| Compound | Case | Functional | Maximum restoring force on the F atom [eV/Å] | Upward displacement of the F atom at maximum force [Å] | Ejection angle from the surface normal as the F clears the surface [degrees] | in-plane kinetic energy of F on leaving the surface [eV] | Slab kinetic energy as the F atom clears the surface [eV] | Maximum substrate atom displacement at the moment of F escape [Å] |
|---|---|---|---|---|---|---|---|---|
| hydrogen-terminated Si0.5Ge0.5 (100)-(2×1) with singly capped dimer atoms, modified by adding 3.3 × 10¹⁴ cm⁻² of HF | recoil ejection of F from the surface, one trajectory with 8.195 eV imparted along the outward normal to the topmost atom, F, held to the surface by 1 F-Si bond, 1.22 nm² surface cell at 0 K | r2SCAN molecular dynamics | 4.43 | 0.54 | 27 | 0.18 | 0.60 | 1.02 |